Calculated properties

With r2SCAN, we obtain for a Cu atom occupying a Ti lattice site (Cu_Ti) in rutile TiO2 (charge -3, atom: O with 2 Ti at 1.87 Å and 1 Cu at 2.01 Å, 2.0 Å from the defect) a ground-state partial charge on oxygen from Bader analysis of -1.10 e and a shift in the QTAIM atomic charge of O from its value in the defect-free crystal of 0.07 e.

Calculations on a surface O atom (bonded to 2 Al, and to Si of the adsorbate; level with the adsorbate-free surface's top heavy atom; one of 2 alike) beside the adsorbed product of the step O-H* + O-SiH(NMe2)2* → (O)2SiH(NMe2)* + HNMe2 (earlier: SiH(NMe2)3 binds at O-H and loses NMe2 as HNMe2) on hydroxylated α-Al2O3(0001) surface with 15.3 bridging OH groups per nm² (surface coverage 0.73 nm⁻²) with r2SCAN on r2SCAN+rVV10 geometries (remark: the product may have lower forms) yield an initial-state Bader charge of O (no core hole) of -1.64 e, a Bader charge on O in the core-hole state, including the charge of the hole of -0.93 e and a spread of the O 1s initial-state shifts across like atoms (highest minus lowest) of 0.13 eV.

Calculations on a surface O atom (bonded to Hf, and to W of the adsorbate; 1.2 Å above the adsorbate-free surface's top heavy atom) beside reacted WCl6 (split into Cl5W (on Hf and O) and Cl (on Hf)) on pristine (-111) facet of m-HfO2 (surface coverage 0.76 nm⁻²) with r2SCAN on r2SCAN+rVV10 geometries (remark: other products may be lower; less sure, as electrons probably drifted into a level that the hole pulls down) yield a Bader charge on O in the core-hole state, including the charge of the hole of -0.64 e.

With r2SCAN on r2SCAN+rVV10 geometries, we obtain for a surface O atom (bonded to 2 La, and to Ti of the adsorbate; level with the adsorbate-free surface's top heavy atom; one of 2 alike) beside the adsorbed product of the step O-H* + O-Ti(NMe2)3* → (O)2Ti(NMe2)2* + HNMe2 (earlier: Ti(NMe2)4 binds at O-H and loses NMe2 as HNMe2) on hydroxylated hexagonal La2O3(0001) with a surface OH concentration of 10.0 × 10¹⁴ cm⁻² (surface coverage 0.83 nm⁻²) (remark: one of several forms of this termination; the surface is metastable, as it has a lower form; the product may have lower forms; a little less sure, as it converged slowly) a Bader charge on O in the core-hole state, including the charge of the hole of -0.76 e.

With r2SCAN, we obtain for Ge on Zr's site next to Sc on Zr's site in monoclinic ZrO2 (space group P21/c) (charge -1) a mean Bader charge per atom for 2 O atoms lying 3.0 Å from the defect center of -1.35 e, a Bader partial charge q on one zirconium atom lying 3.0 Å from the defect center of 2.66 e, a Bader partial charge q on one oxygen atom lying 3.3 Å from the defect center of -1.30 e, a Bader partial charge q on one oxygen atom lying 3.7 Å from the defect center of -1.34 e, a Bader partial charge q on one oxygen atom lying 3.8 Å from the defect center of -1.30 e and a Bader partial charge q on one oxygen atom lying 3.9 Å from the defect center of -1.30 e.

With r2SCAN on r2SCAN+rVV10 geometries, we obtain for an O atom (bonded to 4 Cu of the surface) of reacted N2O (split into N2 (on Cu) and O (on Cu)) on clean (100) surface of copper (surface coverage 0.99 nm⁻²) (remark: other products may be lower) an initial-state Bader charge of O (no core hole) of -1.06 e, a Bader charge on O in the core-hole state, including the charge of the hole of -0.76 e and a ΔN_Bader of the adsorbate (core-hole state minus ground state, overestimates charge transfer) of 0.71.

With r2SCAN, we obtain for an Al atom occupying a Ga lattice site paired with a Li atom occupying a Ga lattice site (Al_Ga–Li_Ga) in monoclinic Ga2O3 (-2 charge state, on the gallium site with 6 oxygen neighbors between 1.94 and 2.07 Å) a Bader partial charge q on one oxygen atom lying 1.2 Å from the defect center of -1.44 e, a Bader partial charge q on one oxygen atom lying 1.5 Å from the defect center of -1.40 e, a Bader partial charge q on one oxygen atom lying 2.4 Å from the defect center of -1.39 e, a partial charge q from Bader analysis of one O atom 2.5 Å away from the defect center, the lower in signed value of 2 types there of -1.39 e, an O QTAIM charge (single atom, 2.5 Å from the defect centre, higher-valued of 2 site types there) of -1.29 e and a Bader partial charge q on one oxygen atom lying 2.6 Å from the defect center of -1.31 e.

With r2SCAN on r2SCAN+rVV10 geometries, we obtain for a surface O atom (bonded to Si, and to Zr of the adsorbate; 0.4 Å below the adsorbate-free surface's top heavy atom) beside the adsorbed product of the step O-Zr(NMe2)3* + O3 → O-Zr(NMe2)2(NMeCH2-OOOH)* (earlier: Zr(NMe2)4 binds at O-H and loses NMe2 as HNMe2) on α-cristobalite SiO2(101) with 4.9 single silanols per nm² (coverage 0.61 per nm²) (remark: the product may have lower forms) an initial-state Bader charge of O (no core hole) of -1.49 e and a Bader charge on O in the core-hole state, including the charge of the hole of -0.85 e.

Calculations on a Ge atom occupying an Y lattice site paired with a Si atom occupying an Y lattice site (Ge_Y–Si_Y) in cubic Y2O3 (space group No. 206) (charge state 0, Y site with 6 O neighbours at 2.25–2.33 Å and Y site with 6 O neighbours at 2.28 Å) with r2SCAN yield a Bader partial charge q on one oxygen atom lying 3.3 Å from the defect center of -1.43 e, a Bader partial charge q on one yttrium atom lying 3.5 Å from the defect center of 2.22 e, a partial charge q from Bader analysis of one O atom 3.6 Å away from the defect center, the lower in signed value of 2 types there of -1.59 e, an O QTAIM charge (single atom, 3.6 Å from the defect centre, higher-valued of 2 site types there) of -1.42 e, a Bader partial charge q on one oxygen atom lying 3.8 Å from the defect center of -1.42 e and a Bader partial charge q on one oxygen atom lying 4.4 Å from the defect center of -1.42 e.

Calculations on an O atom (bonded to H and C; donating an H bond to O) of intact adsorbed acetylacetone (enol) on fluorinated w-ZnO(10-10), 11.9 F nm⁻² (surface coverage 0.75 nm⁻²) with r2SCAN on r2SCAN+rVV10 geometries (remark: the surface is metastable, as it has a lower form; at best metastable, as a reacted form is lower; a bond of the surface opens) yield an initial-state Bader charge of O (no core hole) of -1.24 e, a Bader charge on O in the core-hole state, including the charge of the hole of -0.77 e and a ΔN_Bader of the adsorbate (core-hole state minus ground state, overestimates charge transfer) of 0.13.

With r2SCAN on r2SCAN+rVV10 geometries, we obtain for a surface O atom (bonded to Si, and to Mo of the adsorbate; accepting an H bond from N; level with the adsorbate-free surface's top heavy atom) beside intact adsorbed MoF6 on OH- and NH-covered beta-phase Si3N4(0001) (6.0 and 6.0 per nm², respectively) (surface coverage 0.67 nm⁻²) (remark: the surface is metastable, as it has a lower form; a bond of the surface opens) an initial-state Bader charge of O (no core hole) of -1.34 e and a Bader charge on O in the core-hole state, including the charge of the hole of -0.83 e.

With r2SCAN, we obtain for a Pb atom occupying a Mg lattice site (Pb_Mg) in MgO (charge state +2) a mean Bader charge per atom for 6 O atoms lying 2.1 Å from the defect center of -1.48 e and a mean Bader charge per atom for 9 Mg atoms lying 3.1 Å from the defect center of 1.67 e.

Calculations on an O atom (in O3Ru; bonded to Ru) of reacted RuO4 (split into O2Ru (on Ge and Si), O (on Ge and Si) and O (on Si)) on Cl/Si0.5Ge0.5(100)-(2×1) with two Cl per dimer, one on each atom (surface coverage 0.82 nm⁻²) with r2SCAN on r2SCAN+rVV10 geometries (remark: one random arrangement of the alloy; other products may be lower; less sure, as electrons probably drifted into a level that the hole pulls down) yield a Bader charge on O in the core-hole state, including the charge of the hole of -0.41 e and a ΔN_Bader of the adsorbate (core-hole state minus ground state, overestimates charge transfer) of 0.69.